First-principles data

Q: What does PET-MAD-S 1.6 (machine-learned potential) give for Cs4KF5 (I4)?
A: The volume is 25.5 Å³/atom.

Task: estimate the DFT (PBEsol) result for LiNa₂O₃ (Cm, monoclinic).
Answer: volume 12.6 Å³/atom